First-principles data

crystal; case; functional; remark; quadrupole coupling C_Q of ¹⁷O [MHz]
InGaZnO4 (amorphous, quench rate = 3 K/ps); O atom (bonded to 1 Ga and 2 Zn at 1.86 to 1.90 Å), no defects, quench #4; LAK on r²SCAN geometries; "such values missed their lab check; a learned potential made the glass"; 3.76